First-principles data

crystal, symmetry, functional, E_f [eV per atom]
Li8Tc6O25, No. 1, r2SCAN, -1.78